DFT results

optB88-vdW run on SnNi6Te2(100) surface (I4mm, No. 107), 5.6 Å thick (remark: doubtful: it includes the strain energy of another functional's geometry) finished: surface energy = 1.14 J/m²
r2SCAN meta-GGA run on Cu2Ru3TaTi4(11-20) surface (R3m, No. 160), 8.7 Å thick finished: mean distance to the nearest neighbour = 2.564 Å, distance between the film's outermost nuclei = 6.671 Å, shortest distance between two atoms = 2.445 Å
HISS run on CaSnO3, (110) film, about 12 Å thick (on the ordered crystal's own axes), with Ba for the outermost Ca (remark: doubtful: the cells may differ in a second way, such as a distortion that only some of them made, so their differences needn't come from the stated change) finished: electron affinity = 1.69 eV
WC run on Ga2Au3Y (C2/m, No. 12) (remark: doubtful: it includes the strain energy of another functional's geometry) finished: formation energy = -0.57 eV per atom
r2SCAN+SOC run on Al3Pt2Sr2 (C2/m, No. 12) finished: volume = 22.2 Å³ per atom
optB88-vdW run on ZnZr6N (P-1, No. 2) finished: density of states within about 0.4 eV of the Fermi level = 0.865 states/eV per atom
r2SCAN meta-GGA run on Sn4Au4Cu3In(100) surface (C2/m, No. 12), 6.6 Å thick finished: surface energy = 0.66 J/m²
N12 run on GaMoO3 (C2/c, No. 15) (remark: not the ground state) finished: largest spin moment on one atom = 2.442 μB